Calculated properties

Formula  Symmetry  System  Method  Result  experiment
ZrWTi2O8  Pmmm  -  PBEsol  mass density 6.139 g/cm3; mean nearest-neighbour (NN) spacing 1.982 angstrom; a-axis length 3.027 angstrom; b lattice parameter 6.605 angstrom; c 6.747 angstrom; average nearest-neighbor distance at the 6-coordinate Zr site 2.046 angstrom  -
D03 GaMn3  -  +1.5% uniaxial strain parallel to [110]  PBEsol  mass density 8.375 g/cm3; mean nearest-neighbour (NN) spacing 2.470 angstrom; shortest Mn–X distance (X in the first shell) 2.470 angstrom; first-shell Mn bond distance (max.) 2.475 angstrom; average strain perpendicular to the loading direction -0.595 %  unstrained GaMn3 (tetragonal, I4/mmm): density = 7184 kg/m³ (300 K, from X-ray cell)